Simulation summary

## orthorhombic Rb2V2BrCl5 (Amm2, #38)
r2SCAN meta-GGA results
remark: not the ground state; doubtful: the run may have ended in a false, metastable or unconverged electronic or spin state
average distance from Cl to its 2 nearest neighbors: 2.455 Å

## monoclinic ScSeO3Cl (P21/m, #11)
r2SCAN meta-GGA results
average distance from Cl to its 2 nearest neighbors: 2.537 Å

## monoclinic Cd3SbCl3 (Pm, #6)
HSE06 hybrid DFT results
average distance from Cl to its 2 nearest neighbors: 2.632 Å

## monoclinic RbSnInBr4Cl2 (C2, #5)
DFT (PBEsol) results
average distance from Cl to its 2 nearest neighbors: 2.683 Å
average distance from Br to its 2 nearest neighbors: 2.823 Å

## monoclinic VH4O2Cl2 (C2/m, #12)
DFT (PBEsol) results
remark: not the ground state
average distance from Cl to its 2 nearest neighbors: 2.157 Å

## VH4O2BrCl (Cm)
DFT (PBEsol) results
remark: not the ground state
average distance from Cl to its 2 nearest neighbors: 2.259 Å
average distance from Br to its 2 nearest neighbors: 2.237 Å

## triclinic LiSrCuCl5F (P1, #1)
r2SCAN meta-GGA results
average distance from Cl to its 2 nearest neighbors: 2.435 Å

## RbGaGeBr5Cl (P1)
DFT (PBEsol) results
average distance from Cl to its 2 nearest neighbors: 2.534 Å

## monoclinic Ca2In2I3Cl3 (Cm, #8)
r2SCAN meta-GGA results
average distance from Cl to its 2 nearest neighbors: 2.766 Å
average distance from I to its 2 nearest neighbors: 3.134 Å

## monoclinic CsZnInBr2Cl4 (C2, #5)
HSE06 hybrid DFT results
average distance from Cl to its 2 nearest neighbors: 2.505 Å
average distance from Br to its 2 nearest neighbors: 2.671 Å

## monoclinic indium(III) chloride (C2/m, #12)
HSE06+D3 results
average distance from Cl to its 2 nearest neighbors: 2.529 Å